Simulation summary

| Crystal | Space group | Theory | Volume per atom [A^3/atom] |
|---|---|---|---|
| Ca2AlGeAs | P21/m, monoclinic | DFT-PBEsol | 24 |